{"compound": "amorphous Si3N4 surface with 4.3 NH2 nm⁻² and 4.3 NH nm⁻²", "system": "reaction [C2H3O2]* + MoF6 → F* + [C2H3O2]MoF5 at a full inhibitor layer of acetic acid (bound by AcOH + NH2* → C2H3O2* + NH3; 4.3 per nm²), less one molecule per cell,, in-plane cell area 1.16 nm²", "method": "r2SCAN+rVV10", "remark": "an unconfirmed saddle; one patch of a glass that a learned potential made; the slab has a lower form", "Bader charge of the reacting Si atom at the transition state [e]": 3.27, "Bader charge of the reacting O atom at the transition state [e]": -1.21, "Bader charge of the reacting Mo atom at the transition state [e]": 2.98, "Bader charge of the reacting F atom at the transition state [e]": -0.87}
{"compound": "amorphous SiO2 (4.1 OH/nm²)", "system": "etch step (*O)2SiF(OH) + HF(g) + H2O(g) → (*O)2SiF2 + H2O(g) + H2O(g) (HF replacing OH, with H2O as the proton's relay), initial bond lengths at one Si site: Si–F 1.59 Å, Si–O 1.59, 1.61, 1.63 Å, cell area 1.45 nm²", "method": "r2SCAN+rVV10", "remark": "one patch of a glass that a learned potential made; one site of one small amorphous model; the reference surface relaxed to a lower form; the saddle covers only part of the step; the surface is metastable, as it has a lower form", "Bader charge of the reacting Si atom at the transition state [e]": 3.37, "Bader charge of the reacting F atom at the transition state [e]": -0.83}
{"compound": "SiC (4H polytype, (0001) surface, one H bound to each top Si)", "system": "reaction Si-H* + Hf(NMe2)4 → Si-NMe2* + HfH(NMe2)3 (Hf(NMe2)4 = tetrakis(dimethylamido)hafnium), in-plane cell area 0.98 nm²", "method": "r2SCAN+rVV10", "remark": "on the hexagonally stacked one of this polytype's two terraces", "Bader charge of the reacting Si atom at the transition state [e]": 2.77, "Bader charge of the reacting H atom at the transition state [e]": -0.70, "Bader charge of the reacting Hf atom at the transition state [e]": 2.39, "Bader charge of the reacting N atom at the transition state [e]": -1.28}
{"compound": "hydroxylated α-Al2O3(0001), with 15.3 bridging OH per nm²", "system": "reaction O-H* + SiH2(NHtBu)2 → O-SiH2(NHtBu)* + tBuNH2 (first ligand exchange), 1.37 nm² cell", "method": "r2SCAN+rVV10", "Bader charge of the reacting Si atom at the transition state [e]": 3.11, "Bader charge of the reacting N atom at the transition state [e]": -1.46}
{"compound": "clean W(110) surface", "system": "reaction SiH3(NSi2H6) → SiH2(NSi2H6)* + H*, in-plane cell area 1.13 nm²", "method": "r2SCAN+rVV10", "Bader charge of the reacting Si atom at the transition state [e]": 1.93, "Bader charge of the reacting H atom at the transition state [e]": -0.42}